Calculated properties

r2SCAN+rVV10 gives a neutral Zn-on-Cu antisite (Zn_Cu) (site 1 of 2) in Ca₂Cu₃Zn (space group Fmmm, #69) (supercell size: 36 atoms, reference: pure elements) (remark: doubtful: it includes the strain energy of another functional's geometry) a ΔEf of -0.4 eV.